When an YTaO$_4$(1 0 0) slab in P2$_1$ (d$_{slab}$ = 10.3 Å) is calculated with GGA-PBE, the valence band maximum below the vacuum level is 6.75 eV.

We ran GGA-PBE on a monoclinic ZrO$_2$(0 0 1) slab (d$_{slab}$ = 7.8 Å) and found that its valence band maximum below the vacuum level is 7.25 eV.

When a gamma-CuBr(1 1 0) slab in F-43m (d$_{slab}$ = 4.0 Å) is calculated with GGA-PBE, the valence band maximum below the vacuum level is 4.69 eV.

When a sheet of HfSn2Se6 in C2/m (1 layer) is calculated with DFT-LDA, the valence band maximum below the vacuum level is 6.03 eV.

When a thin film exposing the (110) face of AlAs (thickness ≈ 14 Å) is calculated with GGA-PBE, the valence band maximum below the vacuum level is 5.32 eV.

When the (010) surface of ZrGeO4 in Cmmm (6.8 Å film) is calculated with HSE06@PBE, the valence band maximum below the vacuum level is 8.82 eV.

We ran MS2 on a Pb$_5$S$_4$Se(11-20) slab in R-3m (d$_{slab}$ = 4.2 Å) and found that its valence band maximum below the vacuum level is 4.93 eV.

When a 2D form of Ge$_2$CO$_2$ in I-4m2 (1-layer slab) is calculated with r2SCAN+D3(BJ), the valence band maximum below the vacuum level is 7.79 eV.

When a marcasite-type OsP$_2$(0 1 0) slab (d$_{slab}$ = 11.8 Å) is calculated with GGA-PBE, the valence band maximum below the vacuum level is 5.35 eV.

When a cinnabar HgTe(10-10) slab (d$_{slab}$ = 5.5 Å) is calculated with WC, the valence band maximum below the vacuum level is 4.04 eV. In the lab, HgTe (F-43m) shows an ionisation energy of 5.5 eV (photoelectric threshold).

When a 2D form of InGaSeTe in P3m1 (3 ML) is calculated with PBE+D3(BJ) (remark: doubtful), the valence band maximum below the vacuum level is 4.95 eV.

We ran HSE06@PBE on a GeSi$_2$N$_4$(0 1 0) slab in P2$_1$/m (d$_{slab}$ = 7.4 Å) and found that its valence band maximum below the vacuum level is 6.71 eV.

We ran r2SCAN+rVV10 on the (0001) face of geikielite (MgTiO$_3$) (d$_{slab}$ = 13.9 Å) and found that its valence band maximum below the vacuum level is 6.01 eV.

When the (010) surface of GeSi4C in Cm (3.6 Å film) is calculated with DFT-LDA, the valence band maximum below the vacuum level is 5.21 eV.

When the (001) surface of stishovite (SiO2) in P42/mnm (5.4 Å film) is calculated with PBE+D3(BJ), the valence band maximum below the vacuum level is 7.85 eV. Experimentally, SiO2 (amorphous) has an ionisation energy of 9.4 eV.

When the (11-20) surface of rhombohedral LaAlO3 in R-3c (5.4 Å film) is calculated with PBE0, the valence band maximum below the vacuum level is 7.19 eV.

When the (010) surface of Na2LiN3O6 in Imm2 (5.1 Å film) is calculated with GGA-PBEsol, the valence band maximum below the vacuum level is 5.03 eV.

We ran PBE+D3(BJ) on a 2D form of SnPtSe$_4$ in C2/m (2 ML) and found that its valence band maximum below the vacuum level is 5.34 eV.

When the (0001) surface of beta-Ge3N4 in P63/m (4.6 Å film) is calculated with GGA-PBEsol, the valence band maximum below the vacuum level is 6.14 eV.

We ran rev-vdW-DF2 on a SiGe(11-20) slab in P3m1 (slab thickness 6.0 Å, H-passivated) and found that its valence band maximum below the vacuum level is 4.91 eV.

We ran HSE06 hybrid DFT on an In$_2$AsSb(11-20) slab in P3m1 (d$_{slab}$ = 8.9 Å) and found that its valence band maximum below the vacuum level is 5.26 eV.

We ran GGA-PBEsol on a MgSiO$_3$(0 0 1) slab in C2/m (d$_{slab}$ = 5.5 Å) and found that its valence band maximum below the vacuum level is 6.45 eV.

When a 2D form of ScSbSeTe$_2$ is calculated with GGA-PBEsol (remark: doubtful), the valence band maximum below the vacuum level is 5.71 eV.

We ran GGA-PBE on a Ga$_4$AlAs$_5$(11-20) slab in R3m (d$_{slab}$ = 8.1 Å) and found that its valence band maximum below the vacuum level is 5.04 eV.

We ran PBE0@PBE on a sheet of beta-GaSe in P63/mmc (3 layers) and found that its valence band maximum below the vacuum level is 6.04 eV. In experiments on GaSe (phase not stated), the ionisation energy is 5.4 eV.

We ran DFT-LDA on a chalcopyrite CuGaSe$_2$(1 1 0) slab in I-42d (d$_{slab}$ = 5.9 Å) and found that its valence band maximum below the vacuum level is 5.36 eV.

We ran HSE06@PBE on a rhombohedral LiNbO$_3$(11-20) slab in R3c (d$_{slab}$ = 10.4 Å) and found that its valence band maximum below the vacuum level is 7.85 eV.

When a monoclinic ZnWO$_4$(0 0 1) slab (d$_{slab}$ = 10.0 Å) is calculated with GGA-PBE, the valence band maximum below the vacuum level is 7.74 eV.

We ran GGA-PBEsol on the (010) surface of MgZn2O3 in Imm2 (19.4 Å film) and found that its valence band maximum below the vacuum level is 6.20 eV.

When a BAlAsSb(11-20) slab in R3m (d$_{slab}$ = 7.8 Å) is calculated with r2SCAN meta-GGA, the valence band maximum below the vacuum level is 5.18 eV.

We ran GGA-PBEsol on the (11-20) Zn4SSeTe2 surface in P3m1 (6.1 Å thin film) and found that its valence band maximum below the vacuum level is 5.63 eV.

We ran GGA-PBEsol on P substituting for S in a sheet of MoSSe (under +1% of biaxial strain in its plane, 1 in 12) (remark: doubtful) and found that its valence band maximum below the vacuum level is 5.24 eV.